DFT results

Formula & Space group & Method & Atomic volume [A^3/atom] \\
\hline
SrPtF6 & R-3m & r²SCAN & 13.3 \\
monoclinic Ag1 Cd1 Cu1 S2 Si1 Te2 & C2 & r²SCAN & 24.9 \\
orthorhombic Al3 Mn1 & Fmmm & SevenNet-0 (machine-learned potential) & 13.7 \\
rhombohedral Cu5 Sn1 & R32 & vdW-DF3-opt2 & 13.3 \\
monoclinic Hg3 Pb3 S5 Se1 & Cm & PBEsol & 26.7 \\
Ti6ZnAl & Pm-3 & r²SCAN & 16.3 \\
monoclinic Ba1 S3 Sr2 & C2/c & PBEsol & 28.3 \\
orthorhombic Br2 Cl2 Mn1 Na2 & Pmm2 & PBEsol & 26.2 \\
monoclinic C1 Nb1 Ta3 & C2/m & r²SCAN & 15.6 \\
monoclinic Al3 Ga3 In2 P6 Sb2 & Cm & PET-OMAD-S (machine-learned potential) & 23.5 \\
Ni3CuAl2 & Cmmm & r²SCAN & 11.5 \\
CaAgTl2Al & F222 & r²SCAN & 24.8 \\